Calculated properties

A neutral Mn-on-Zn antisite defect (Mn_{Zn}) in MnFe₂ZnN (space group P4/mmm, tetragonal) (calculated in a cell of 30 atoms) was studied in HSE03, where its net magnetic moment of the simulation cell (spin only) equals 55.4 μ_B and its largest atomic spin magnetic moment equals 3.998 μ_B.

A neutral Li interstitial in TlGeVCl6 (space group P312) (27-atom cell) was studied in r²SCAN+rVV10, where its net magnetic moment of the simulation cell (spin only) equals 7 μ_B and its largest atomic spin magnetic moment equals 2.149 μ_B.